According to HSE, Cd<sub>3</sub>Zn<sub>2</sub>SeTe<sub>4</sub>(100) (I-4m2) (film thickness 8.8 Å) has a calculated energy gap of 2.1 eV.
According to PBEsol0, a neutral vacant Pd site in KPdH (Cmcm) (36 atoms per supercell) has a calculated largest gap near E<sub>F</sub> of 2.391 eV and a calculated HOMO-LUMO gap of 2.391 eV.